DFT results

DD-PBE0 on r²SCAN geometries gives an extra Ge atom in organosilicate low-k glass (SiCOH) with one methyl group bonded to each Si (charge 0, mean over cells' lowest sites) (remark: not checked against measurements; the glass is a bond-switching model) an E_sol (ref. free Ge atom) of -1.70 eV.
PBE0-D3(BJ) on r²SCAN+rVV10 geometries gives one HCl molecule in a-GeS₂ (at one cell's lowest site, centred 2.92 Å from the nearest atom of the undisturbed glass, closest contact H to S 2.12 Å) (remark: not checked against measurements; a learned potential made the glass; for the intact gas, which may also react with the glass) an E(host + dissolved gas) − E(host) − E(free gas) of -0.39 eV.
PBEsol on r²SCAN geometries gives an extra iron atom in CH₂-bridged organosilicate glass (SiCOH) with a CH₂ bridge fraction of 0.25 (charge +1, Fermi level at mid-gap, mean over cells' lowest sites) (remark: not checked against measurements; the glass is a bond-switching model) a solution energy referenced to bulk Fe of 4.10 eV and an E_sol (ref. free Fe atom) of -1.56 eV.
DFT-r2SCAN gives interstitial He in Ta (P42/mnm) (most stable site, He next to 4 Ta, He taken from He gas) (remark: not checked against measurements) a solution energy without ZPE correction of 3.15 eV and a zero-point-corrected energy of solution ΔE_sol of 3.24 eV.